First-principles data

MgScAu2Si2 [P-6m2], (11-20) surface, 6.3 Å film by DFT-PBEsol -> E_surf 1.4 J/m²